Sn2STe in R-3m, (11-20) surface, 8.5 Å film by SCAN -> ionization potential 4.6 eV
Sb2Se2Te, free-standing 2D crystal by HSE06 (remark: doubtful) -> ionization potential 5.2 eV
ordered BiSbTe2.5Se0.5, free-standing 2D crystal by HSE06@PBE (remark: doubtful) -> ionization potential 5.3 eV
ordered In0.5Ga0.5Se in P-3m1, free-standing 2D crystal, 2 monolayers by HSE06@PBE -> ionization potential 5.9 eV
rock-salt PbTe(001) in Fm-3m, 19.3 Å thick by PBE -> ionization potential 4.8 eV [measured: PbTe (Fm-3m): ionisation energy 5 eV (photoemission threshold)]
ZrSiO4(110) in F-43m, 11.7 Å thick by HSE06@PBE -> ionization potential 6.8 eV
ScInO3(0001) in R-3, 14.2 Å thick by LDA -> ionization potential 6.5 eV
Pt3SSe5 in Cm, free-standing 2D crystal, 1L by LDA (remark: doubtful) -> ionization potential 5.8 eV
ZrSn2S6 in C2/m, free-standing 2D crystal, 2 monolayers by LDA -> ionization potential 6.8 eV
InN(10-10), 6.1 Å thick by LDA -> ionization potential 5.5 eV
ordered Cd0.5Zn0.5Se0.5Te0.5(11-20) in R3m, 6.6 Å thick by revPBE+D3 -> ionization potential 5.3 eV
Hg2ZnTe3(010) in Imm2, 13.8 Å thick by HSE06 -> ionization potential 5.4 eV
monoclinic YNbO4(110), 9.6 Å thick by HSE06@PBE -> ionization potential 6.6 eV
NaBaP(10-10) in P-62m, 20.4 Å thick by PBE -> ionization potential 2.3 eV
CrBr3, sheet by PBE -> ionization potential 6.3 eV
Ca2NI(11-20) in R-3m, 5.6 Å thick by LDA -> ionization potential 3.4 eV
ordered SnS1.5Se0.5 in Cm, free-standing 2D crystal, 1L by PBE+D3(BJ) (remark: doubtful) -> ionization potential 6.2 eV
ZrS2, sheet by PBE -> ionization potential 6.4 eV
AlN(001) in Fm-3m, 8.1 Å thick by PBE -> ionization potential 4.8 eV [measured: AlN (P63mc): ionisation energy 9.5 eV (air-exposed epitaxial film, unchanged after sputter and anneal, synchrotron ARUPS)]
ordered Hf0.5Zr0.5O2(010) in Pmmn, 5.4 Å thick by PBE -> ionization potential 4.9 eV
wurtzite AlP in P63mc, (11-20) surface, 5.8 Å film by HSE06@PBE -> ionization potential 6.3 eV
MgTiNi2Bi2(11-20) in R3m, 8.6 Å thick by PW91 -> ionization potential 4.2 eV
W2MoS5Se, V_W^{0} (next to 5 S and 1 Se) in a sheet, 27-atom simulation cell by r²SCAN+D3(BJ) (remark: doubtful) -> ionization potential 5.7 eV
Si2GeN4(010) in P2_1/m, 4.4 Å thick by PBE -> ionization potential 5.9 eV